DFT results

Calculations on an O vacancy near the interface of SiO<sub>2</sub> on Si<sub>0.75</sub>Ge<sub>0.25</sub>(110) at the in-plane lattice constant of Si (2.6 Å into the amorphous SiO2 from interface 2, at a site bonded to 2 Si) with hybrid DFT (HSE06) (remark: one site in one model) yield an integrated spin density in charge state 0 of 0.00 μB and a shortest Si–Si internuclear distance across the vacancy with defect charge q = 0 of 2.31 Å. With ωB97M-V//ωB97X-D3(BJ), we obtain for the gas-phase dissociation Hf(NMe2)(OH)2⁻ → Hf(NMe2)(OH)⁻ + OH (remark: not checked against measurements) a dissociation energy (T = 0 K) of 5.70 eV. Calculations on an In atom (bonded to 5 O; 2.49 Å from the defect) at an O vacancy (charge +2; the missing O was bonded to 3 In; nearest metals In at 2.3 Å, In at 2.5 Å, In at 2.7 Å, Ga at 3.2 Å and Ga at 3.6 Å) in InGaZnO<sub>4</sub> in a low-density amorphous state at 4.75 g/cm³ with HSE06 on r²SCAN geometries (remark: such values missed their lab check, which had only other elements; a learned potential made the glass) yield a ¹¹⁵In quadrupolar coupling constant C_Q of -240 MHz. Calculations on an ordered alloy with Be substituting for 1 of 8 Ga atoms in GaN (gallium nitride) [#186] (wurtzite structure, neutral Ga7BeN8 cell of symmetry P3m1, in tension along [0001], other stresses relaxed) with RPBE yield a σ<sub>true</sub> at 8.4% tensile strain of 20.4 GPa. Calculations on the reaction AsH2* + H* → AsH* + H2(g) (elimination from an adsorbed fragment; the group's H leaves with the other site's H) at two bonded surface atoms (Si-AsH2 and Si-H) on Si(110) with all other surface sites terminated by H (1.25 nm² cell) with RPBE//r²SCAN+rVV10 (remark: not checked against measurements; the path's product lies well above the lowest) yield an E(separated products) − E(initial state) of 1.82 eV, a reaction energy (to the adsorbed products, before desorption) of 1.84 eV and a desorption energy E<sub>des</sub> of the gaseous product of -0.03 eV. Calculations on single calcium adatom on suspended monolayer TiS<sub>2</sub> (1T polytype) without defects with HSE06+rVV10 on r²SCAN+rVV10 geometries (remark: the same calculation in r2SCAN+rVV10 missed its lab check) yield a binding strength at the deepest site, measured from the isolated atom (positive if bound) of 4.36 eV and a penetration transition-state energy vs. free atom of -0.14 eV. Calculations on amorphous In2O3 with hybrid DFT (HSE06) (remark: a learned potential made the glass) yield an In character of the highest occupied state of 6 % and an O character of the highest occupied state of 94 %. Calculations on an O atom (neighbours Ga at 1.84 Å (which has 4 O), In at 2.12 Å (4 O), In at 2.24 Å (6 O); 3.26 Å from the defect) at an O vacancy (charge +1; the missing O was bonded to 2 In and 1 Ga; nearest metals In at 1.7 Å, Ga at 1.8 Å, In at 2.5 Å, Ga at 2.9 Å and Zn at 3.0 Å) in amorphous 2:3:1 indium-gallium-zinc oxide with DFT (r2SCAN) (remark: a learned potential made the glass; this form is never the stable one in HSE06) yield a N<sub>s</sub>↑ − N<sub>s</sub>↓ in the atom's PAW sphere of 0.005 electrons and an atomic p spin population (PAW sphere) of 0.076 electrons. With DFT (r2SCAN), we obtain for brittle cleavage parallel to the (100) crystallographic plane of Rh (rhodium) [#225] (cut between atomic planes 1.90 Å apart) a traction at a rigid opening displacement of 0.15 Å of 20.6 GPa, a traction at a rigid opening displacement of 0.3 Å of 31.6 GPa, a traction at a rigid opening displacement of 0.45 Å of 36.0 GPa, a traction at a rigid opening displacement of 0.54 Å of 36.5 GPa, a traction at a rigid opening displacement of 0.6 Å of 36.3 GPa and a traction at a rigid opening displacement of 0.8 Å of 33.2 GPa. With r²SCAN+rVV10, we obtain for the band of the Zr-Cl stretch of Cl bonded to Zr (mixed with the skeletal bend at Hf bonded to five O; one mode per cell) at the reacting site after the step Hf-O-H* + ZrCl4 → Hf-O-ZrCl3* + HCl (earlier: HfCl4 binds at O-H and loses Cl as HCl, then H2O replaces the grafted group's Cl with OH, releasing HCl (three times)) on α-cristobalite SiO2(101) with 4.9 single silanols per nm² (1.6 nm² cell) (remark: such values missed their lab check in r2SCAN+rVV10; the product may have lower forms; less sure, as it couples to atoms that were held) a ν̃_harm of 309 cm⁻¹. With PBE0-D3(BJ)//ωB97X-D3(BJ), we obtain for the gas-phase dissociative electron attachment e⁻ + NiCpF → NiCp + F⁻ (remark: not checked against measurements) a minimum energy thermochemically required for the reaction at 0 K of 1.94 eV. With DFT (r2SCAN), we obtain for B occupying a Si site at the coincidence-site-lattice Σ5 (310)[001] symmetric tilt boundary in fluorite CoSi<sub>2</sub> (substituting on the most open Si site, one solute atom per 0.89 nm²) (remark: not checked against measurements) a solute binding energy relative to a substitutional site in bulk CoSi<sub>2</sub>, negative if bound of -1.00 eV.